At the a dielectric-dependent hybrid with spin–orbit coupling level, the lanthanum scandate/La0.5Y0.5Al0.5Lu0.5O3 interface (substrate: La0.5Y0.5Al0.5Lu0.5O3(001)) shows a calculated energy gap of the first layer of 6.212 eV and a calculated energy gap of the second layer of 6.873 eV.